Computed values

Task: estimate the r2SCAN+rVV10 result for a surface Hf atom (bonded to 6 O, and to O of the adsorbate; 3.3 Å below the adsorbate-free surface's top heavy atom; one of 2 alike) beside intact adsorbed hexafluoroacetylacetone (enol) on amorphous HfO2 with 6.7 OH groups/nm² (coverage 0.84 per nm²) (remark: one small patch, and a learned potential made the glass; at best metastable, as a reacted form is lower; a bond of the surface opens).
Answer: smallest bond length d(Hf–O) 1.97 Å, longest Hf-O bond distance 2.30 Å and surface–adsorbate Hf–O bond length 2.39 Å